Calculated properties

bare (111) face of platinum, reaction MoOF4 → MoF4* + O*, A = 1.07 nm², P = 10 Pa / transition-state theory on r2SCAN+rVV10 (remark: this method missed its lab check on sticking probabilities; its electronic state is in doubt; the product can fall back, so it assumes a further step that takes 1 s; with estimated vibrations) / log10 of the site-normalized net reaction rate in s⁻¹ at 150 °C, with competing channels neglected -10.8 / log10 of the site-normalized net reaction rate in s⁻¹ at 250 °C, with competing channels neglected -11.0 / log10 of the site-normalized net reaction rate in s⁻¹ at 350 °C, with competing channels neglected -11.2 / log10 of the site-normalized net reaction rate in s⁻¹ at 450 °C, with competing channels neglected -11.3
H2* → 2 H* on O-precovered Mo(110) (8.0 O/nm²), surface cell area 1.12 nm² / rev-vdW-DF2 (remark: this method missed its lab check on clean surfaces' barriers; getting through the layer probably has a higher barrier; it binds differently on the clean surface; the top lies below the separated reactants or products) / TS energy shift, covered minus clean surface, gas-referenced 0.22 eV
hexagonal La2O3 (space group P-3m1), Mg on La's site next to a vacancy of La, in the lowest form on its migration path / PBEsol (remark: the pair may not be bound; a rival form or path lies close; not checked against measurements) / relaxation volume ΔV_rel of the -4 charge state, Fermi energy at the valence band edge 4.3 Å3 / relaxation volume in charge state -4 with the Fermi level at the conduction band minimum 3.0 Å3
amorphous InGaZnO4 (cooled at 270 K/ps), O atom (neighbours Zn at 1.92 Å (which has 3 O), Zn at 1.93 Å (4 O), Zn at 1.94 Å (5 O), Zn at 2.19 Å (5 O); 3.39 Å from the defect) at an O vacancy (charge +1; the missing O was bonded to 1 In, 1 Ga and 2 Zn; nearest metals Ga at 1.6 Å, Zn at 2.1 Å, In at 2.3 Å, Zn at 2.7 Å and Ga at 3.4 Å) / HSE06 on r2SCAN geometries (remark: a learned potential made the glass; the structure isn't a minimum in HSE06; this form is never the stable one in HSE06) / s-orbital spin population in the atom's PAW sphere 0.003 electrons / l = 1 projected spin population in the atom's PAW augmentation sphere 0.045 electrons
splitting of a free YCl2I molecule into neutral YCl2 and I fragments / r2SCAN-D4//ωB97X-D3(BJ) (remark: not checked against measurements) / bond strength (BDE, 0 K) 3.88 eV
α-cristobalite SiO2(101) with 4.9 single silanols per nm², etch step (*NH)2(*O)SiF + HCl(g) → (*NH)2SiClF + *OH (HCl breaking the Si-O back bond; NH in place of two of the site's O neighbours), 1.63 nm² cell / HSE06-D3(BJ)//r2SCAN+rVV10 (remark: r2SCAN+rVV10 missed its lab check on barriers) / barrier height ΔE‡ above the adsorbed pre-reaction complex 1.99 eV / saddle-point energy relative to the separated-reactant asymptote 1.50 eV / reverse barrier 1.08 eV
SnO2 (P42/mnm) with Ce on 6.25% of the Sn sites (1.7×10²¹ cm⁻³), periodic array of neutral dopants, at the undoped r2SCAN lattice, no spin-orbit coupling / HSE06 on r2SCAN geometries (remark: not checked against measurements) / host-band free-carrier count per dopant 0.00 / calculated undoped host band gap 2.827 eV / calculated bandgap from the top of the filled bands to the bottom of the empty bands in the doped cell, on the sampled k-mesh 3.204 eV
AlCl3 adsorbed on the hydroxylated (10-10) surface of wurtzite ZnO carrying 3.0 terminal OH, 3.0 bridging OH and 3.0 H2O per nm², intact molecule, surface coverage 0.75 nm^-2 / r2SCAN+rVV10 (remark: a bond of the surface opens) / adsorbate charge state from Bader charge analysis (net charge, electron gain negative) 0.12 e / adsorbate-induced shift of the vacuum level 0.95 eV
hydrogen-terminated silicon (110) with one hydrogen atom on each outermost silicon atom, surface Si atom (bonded to 2 Si, and to 2 F of the adsorbate; 1.1 Å above the adsorbate-free surface's top heavy atom) beside reacted F2 (split into 2 × F (on Si)), surface concentration Γ = 0.80 nm⁻² / r2SCAN+rVV10 (remark: other products may be lower) / bond length d(Si-Si) 2.37 angstrom / Si–F(ads) bond length 1.60 angstrom
gas-phase reaction Cu(hfac)2(thf) → Cu(hfac)2 + THF, hfac: hexafluoroacetylacetonato, thf: tetrahydrofuran / a collision-limit estimate on ωB97M(2)//PBE0-D3(BJ) (remark: not checked against measurements) / upper-limit estimate of log10(k_∞ / s⁻¹) at T = 200 °C 11.6 / upper-limit estimate of log10(k_∞ / s⁻¹) at T = 300 °C 12.9
precursor complex for gas-phase conversion of Si(CH3)3(OCH3) and Si(O)(OSiH3)3 into Si(CH2)(CH3)2(OCH3) and Si(OH)(OSiH3)3, doublet; second reactant: a molecular model of a non-bridging oxygen, which is an Si-O radical; surface modeled: silica / PBE0-D3(BJ)//ωB97X-D3(BJ) (remark: not checked against measurements) / H(298 K) − ΣH(free reactants, 298 K) -39.3 kJ/mol
Al on B's site beside a vacancy of N in free-standing monolayer h-BN / r2SCAN+rVV10 (remark: not checked against measurements) / formation energy when neutral (from fcc Al, α-B and N2 gas) 7.50 eV
a free-standing (111) film of 5 cation layers cut from polar orthorhombic (Pca21) HfO2, polar axis c, 1×2 cell, with 1 × (OH⁻ added on the positive face and H⁺ added on the negative face) per 90 Å² cell / r2SCAN+rVV10 (remark: not checked against measurements; sensitive to the arrangement of H; the k-mesh can miss a band edge) / surface ionization energy at the positive end of the polarization 5.80 eV / ionization energy of the negative polar surface 6.71 eV / EA of the positively polarized surface 2.05 eV / P− surface electron affinity 2.96 eV / calculated bandgap energy (counting any surface states) 3.75 eV
an O vacancy with added NH near the interface of amorphous Al2O3 on amorphous InGaZnO4, 0.2 Å into the amorphous InGaZnO4 from interface 1 / r2SCAN (remark: one site in one model; a lower structure may be missing; the passivant doesn't stay bonded at the defect; includes a wider rearrangement of the stack; an unsure charge correction; not checked against measurements) / passivation reaction energy, atom exchange with N2 and H2 molecules, negative for an exothermic reaction, with the Fermi level at mid-gap of amorphous InGaZnO4 0.72 eV / energy of the passivation reaction with NH3 that releases H2 (negative = exothermic), E_F at midgap of amorphous InGaZnO4 1.71 eV
gas-phase dissociation MoCpCl(CO) → MoCpCl + CO / ωB97M-V//ωB97X-D3(BJ) (remark: not checked against measurements) / bond strength (BDE, 0 K) 1.26 eV
the gas-phase dissociative electron attachment e⁻ + HCNH → HCN + H⁻, parent molecule: iminomethyl radical / B2GP-PLYP-D3(BJ)//ωB97X-D3(BJ) (remark: not checked against measurements) / 0 K thermochemical limit for the reaction 0.20 eV
GaF3(01-12), fivefold site, reaction Ga* + 3 F* + CH4(g) → Ga vacancy + GaF2(CH3)(g) + HF(g) at a top Ga atom (originally bonded to 5 F), 2.01 nm² surface cell / HSE06-D3(BJ)//r2SCAN+rVV10 (remark: r2SCAN+rVV10 missed its lab check on which materials etch) / ΔE_overall per atom removed 4.69 eV
unsupported 8-cation-layer ZrO2 (110) slab cleaved from the tetragonal P42/nmc phase, 2 adsorbed H2O per face per 26 Å² surface unit cell, indices based on a 3.6 × 3.6 × 5.2 Å unit cell / HSE06 on r2SCAN+rVV10 geometries (remark: the same calculation in r2SCAN+rVV10 missed its lab check) / surface energy γ (mean of both faces, relative to the crystal and free H2O at 0 K) -0.12 J/m^2 / [E(slab + n H2O) − E(bare slab) − n E(H2O)]/n -1.494 eV
a-Ga2O3 with interstitial O, site-averaged, E_F at the CBM, relative to ½O2 / DD-PBE0 (remark: a learned potential made the glass; not checked against measurements, and a related check on crystals missed) / charged-state formation energy (q = 0) 1.07 eV / charged-state formation energy (q = -2) -3.32 eV
the reaction CpH* → (Cp)* + H* on Al-terminated Al3Ti(110) / optB88-vdW//rev-vdW-DF2 (remark: the same calculation in rev-vdW-DF2 missed its lab check) / E_a from the adsorbed reactant 0.78 eV / transition-state energy relative to the gas-phase reactant -0.09 eV
single copper atom on the (110) face of aluminum / transition-state theory on RPBE with r2SCAN+rVV10's prefactor (remark: the same calculation in r2SCAN+rVV10 missed its lab check on barriers; the adatom is metastable, as it's lower once it enters or rearranges the surface; the prefactor is assumed, and may be tenfold off) / per-path rate constant for adatom exchange with a surface atom at 25 °C 110000 s⁻¹ / per-path rate constant for adatom exchange with a surface atom at 100 °C 3.5e+06 s⁻¹ / per-path rate constant for adatom exchange with a surface atom at 250 °C 1.9e+08 s⁻¹ / per-path rate constant for adatom exchange with a surface atom at 400 °C 1.7e+09 s⁻¹
gaseous IrCl(CO), name: carbonylchloroiridium / r2SCAN-D4//ωB97X-D3(BJ) (remark: the singlet is spin-contaminated, so the true gap is probably about twice this) / ΔE_elec(singlet − triplet) 0.24 eV
gas-phase dissociative electron attachment e⁻ + ZnMe2(NMe3) → ZnMe(NMe3) + CH3⁻ / r2SCAN-D4//ωB97X-D3(BJ) (remark: not checked against measurements) / 0 K thermochemical limit for the reaction 3.06 eV
gas-phase reaction Ti(C5Me5)(OEt)3 → Ti(C5Me5)(OEt)2 + OEt / a collision-limit estimate on ωB97M-V//PBE0-D3(BJ) (remark: not checked against measurements) / upper-limit estimate of log10(k_∞ / s⁻¹) at T = 200 °C -17.5 / upper-limit estimate of log10(k_∞ / s⁻¹) at T = 300 °C -10.8 / upper-limit estimate of log10(k_∞ / s⁻¹) at T = 400 °C -6.1